Computed values

formula  space group  case  theory  remark  surface energy [J/m2]  lab value
(110)-oriented chalcopyrite copper aluminum sulfide surface  I-42d, No. 122  9.4 Å thick  PET-MAD-S 1.6 (machine-learned potential)  -  0.60  -
ZrTiO₄ (zirconium titanate)  P2₁2₁2, No. 18  (010)-oriented surface, 10.3 Å thick  PET-MAD-S 1.6 (machine-learned potential)  -  1.28  -
SrCu2Sb2  P4/nmm  (100) surface, 4.5 Å film  DFT (PBE)  doubtful: it includes the strain energy of another functional's geometry  0.62  -
NbAs (niobium monoarsenide)  I4₁md, No. 109  (110)-oriented surface, 4.9 Å thick  optB88-vdW  doubtful: it includes the strain energy of another functional's geometry  1.56  -
lead zinc oxide PbZnO₂  P2₁/m, No. 11  (010)-oriented surface, 16.5 Å thick  MACE-MPA-0+D3(BJ) (machine-learned potential)  doubtful: the cells may differ in a second way, such as a distortion that only some of them made, so their differences needn't come from the stated change  0.58  -
lanthanum iridium germanide LaIrGe₃  I4mm, No. 107  (100)-oriented surface, 6.7 Å thick  DFT (PBE)  -  0.97  -
ThGe₂ (thorium digermanide)  Cmcm, No. 63  (001)-oriented surface, 6.0 Å thick  DFT (PBEsol)  -  1.26  -
Co  Fm-3m  (001) surface, 12.1 Å film  revPBE  doubtful: it includes the strain energy of another functional's geometry  2.58  Co (Fm-3m): mean surface energy = 2.282 J/m² (high temperature, near melting point)
(010)-oriented M'-yttrium orthotantalate surface  P2/c, No. 13  16.6 Å thick  PET-MAD-S 1.6 (machine-learned potential)  -  0.85  -
(11-20)-oriented InGaPSb surface  P3m1, No. 156  6.3 Å thick  DFT (PBE)  doubtful: it includes the strain energy of another functional's geometry  0.43  -
(11-20)-oriented Bi2Te3-type diindium tritelluride surface  -  6.4 Å thick  DFT (PBE)  -  0.33  -
Ta₂O₅ (tantalum(V) oxide)  Pmmn, No. 59  (010)-oriented surface, 19.5 Å thick  DFT (PBEsol)  -  0.77  -
(11-20)-oriented Föppl-structure dilithium peroxide surface  -  6.3 Å thick  DFT (PBE)  -  0.79  -
(110)-oriented β-MoNi₄ surface  -  8.1 Å thick  vdW-DF2  -  2.07  -
(001)-oriented Li₄PH surface  I4₁/a, No. 88  6.0 Å thick  PET-OMat-S+D3(BJ) (machine-learned potential)  -  0.93  -
(11-20)-oriented In₂CS surface  P3m1, No. 156  7.6 Å thick  PET-MAD-S 1.6+D3(BJ) (machine-learned potential)  -  0.99  -